## wurtzite AlN (P63mc), Ca on Al's site next to Zn on Al's site, charge -1, spin 1/2, about Cs symmetry, nucleus: Ca with 5 N at 2.18 to 2.89 Å, part of the defect, 2.19 Å from the atom with the most spin
HSE06 results
remark: the isotropic part lacks core polarization
⁴³Ca hyperfine tensor eigenvalue of smallest absolute value: -9.36 MHz
intermediate-magnitude principal value of the ⁴³Ca hyperfine tensor: -9.49 MHz
principal ⁴³Ca hyperfine coupling largest in magnitude: -32.0 MHz